We ran a dielectric-dependent hybrid + spin-orbit coupling on the interface of K$_{0.5}$Ag$_{0.5}$NbO$_3$ with BaZr$_{0.25}$Ge$_{0.75}$O$_3$, coherently strained to (001)-oriented BaZr$_{0.25}$Ge$_{0.75}$O$_3$ (remark: this method failed a lab check: barrier for electrons) and found that its conduction band offset (BaZr$_{0.25}$Ge$_{0.75}$O$_3$ relative to K$_{0.5}$Ag$_{0.5}$NbO$_3$) is 1.002 eV.
When the interface between Yb$_3$Si$_5$ and Ge(110) is calculated with r2SCAN meta-GGA, the γ$_{int}$ is 0.35 J/m².
When 1L-MoSSe (S side down)/Ru(10-10) is calculated with r2SCAN+rVV10, the ideal work of separation (unrelaxed) is 1.749 J/m², the interlayer distance is 2.08 Å, the contact work function is 4.840 eV and the vacuum level with the sheet relative to that without it is -0.565 eV.
When Al(001) on CaF2(110) (fluorite structure) is calculated with r2SCAN+rVV10 (remark: this method failed a lab check: a work of adhesion's change between two substrates), the work of separation W$_{sep}$ is 0.46 J/m², the work of adhesion W$_{ad}$ (at most 2γ_metal) is 0.46 J/m² and the contact angle is 128 °.
We ran r2SCAN with HSE06 band edges on the interface between AuZn and Si(111) (remark: this method failed its lab check) and found that its electron barrier height is 0.78 eV and its hole barrier height is 0.33 eV.
We ran r2SCAN with HSE06 band edges on the interface between MoPt$_2$Si$_3$ and CdSe(000-1) (remark: this method failed its lab check) and found that its electron barrier height is -0.08 eV and its hole barrier height is 1.49 eV.
When an Os(0001) coating on LiNbO$_3$(11−20) (lithium niobate type) is calculated with r2SCAN+rVV10, the interfacial distance is 1.63 Å.
When P-3m1 Sc2C(0001) on I4/mmm Pt2Si(112) is calculated with r2SCAN+rVV10, the work of separation W$_{sep}$ is 4.02 J/m², the shortest interatomic distance across the interface is 2.65 Å and the work function difference (Sc$_2$C minus Pt$_2$Si) is -1.08 eV.
We ran r2SCAN+rVV10 on I4/mmm SrGa$_4$(112) on a P-3m1 HfSe$_2$(0001) substrate (remark: this method failed a lab check: work of separation) and found that its work of separation W$_{sep}$ is 0.58 J/m².
We ran r2SCAN+rVV10 on F-43m CdSe(100) on an I-42d CdSnAs$_2$(100) substrate, coincidence cell 3 and found that its ideal work of separation is 1.21 J/m², its shortest interatomic distance across the interface is 2.58 Å and its interfacial dipole step Δ$_{dip}$ is 0.17 eV.
When Pm-3m HfRu(100) on a P-42$_1$m BaSe$_3$(001) substrate is calculated with r2SCAN+rVV10 (remark: this method failed a lab check: work of separation), the work of separation W$_{sep}$ is 3.25 J/m².
When I-42d CuAlSe2(110) on R-3m Ba3V2O8(01-12) is calculated with r2SCAN+rVV10 with HSE06 band edges, the valence band offset (CuAlSe$_2$ relative to Ba$_3$V$_2$O$_8$) is 3.16 eV and the conduction band offset (CuAlSe$_2$ relative to Ba$_3$V$_2$O$_8$) is 0.13 eV.